First-principles data

[PET-MAD-S 1.6 (machine-learned potential)] Ta4NbSe4 in I4/m: E_form = -0.61 eV/atom
[r²SCAN+SOC] La4Ag3Zn in #123, zinc-site indium, 1 in every 4 substituted: average DOS within approximately ±0.4 eV of the Fermi level = 0.954 states/eV per atom
[SevenNet-0 (machine-learned potential)] (10-11) ilmenite-type CaSnO3 surface, 9.1 Å thick film: surface energy σ = 1.22 J/m^2
[r²SCAN+SOC] ordered HfS0.5Te1.5 in #12, nanosheet, 2 monolayers: average DOS within approximately ±0.2 eV of the Fermi level = 0.158 states/eV per atom